r²SCAN run on hexagonal Mn3W2Si [P63/mmc] finished: enthalpy of formation = -0.14 eV/atom